Crystal & Space group & System & Functional & Remark & Result & expt. \\
\hline
NiAs-type TiS & - & bromine replacing sulfur, 1 out of 18 & PBEsol & - & substitution energy 2.15 eV & - \\
InCu$_2$ & Fd$\bar{3}$m & neutral interstitial boron atom, 24-atom host supercell, In-rich regime & PBEsol & - & energy of formation 2.53 eV & - \\
Bi$_2$S$_3$ & P$\bar{1}$ & neutral sulfur vacancy defect (2-fold site), 30-atom simulation cell & DD-RSH-CAM & doubtful & calculated widest DOS gap near the Fermi level E$_F$ 0.635 eV & undoped Bi2S3 (Pnma): band gap = 1.33 eV \\
BiBa$_9$As$_2$O$_3$ & P$\bar{3}$m1 & - & r²SCAN & doubtful: the cell and its end members may not have kept one structure & energy of mixing ΔE$_{mix}$ (reference states: Ba$_3$BiO and Ba$_3$AsO, both in space group Pm$\bar{3}$m) 4.135 meV per atom & - \\